CaSb2F12 in P-1, sheet, 1 layer by r²SCAN+D3(BJ) => cleaving energy 0.2 J m⁻²
Mo4ReS9Te in Cm, sheet, 2 layers by r²SCAN+D3(BJ) => cleaving energy 0.4 J m⁻²